Simulation summary

Formula, Space group, Case, Method, Remark, Result
GeSi₇C₂, "Cm, #8", -, LDA, doubtful: it includes the strain energy of another functional's geometry, formation energy per atom 0.24 eV per atom
TiSn₂Se₆, "R3̄, #148", on the lattice of TiSn2S6, r2SCAN+D3(BJ), -, mean NN distance 2.570 Å; avg. NN distance at the Se site (3 neighbors) 2.616 Å